First-principles data

1. LiLa3SnS7 in P63: DFT (r2SCAN) n-type DOS effective mass 3.4 m₀, effective density of states at the conduction band edge at 300 K 1.6e+20 cm⁻³, energy difference between the first and second conduction bands 0.00 eV, effective mass of a hole (m*_h) 0.96 m₀, valence band DOS mass 1.1 m₀, effective density of states for holes at T = 300 K 3e+19 cm⁻³
2. CuMg30TiO32 in P4/mmm: hybrid DFT (HSE06) calculated band gap 3.26 eV